Computed values

At the DD-PBE0 on HSE06 geometries level, S on O's site next to interstitial Cu in monoclinic HfO2 (P21/c) (charge +2, spin 1/2, on the O site with 3 Hf at a mean 2.08 Å, about C1 symmetry, nucleus: O with 1 Cu at 1.91 Å and 3 Hf at 2.16 to 2.20 Å, 1.91 Å from the atom with the most spin) shows an isotropic part of the ¹⁷O hyperfine tensor of -46.8 MHz, an electron–nuclear dipolar coupling constant T for ¹⁷O (A∥ = A_iso + 2T) of -19.5 MHz, an oxygen-17 quadrupole coupling constant (QCC) of -3.38 MHz and a site spin magnetisation (Voronoi-cell integration) of 0.110 electrons.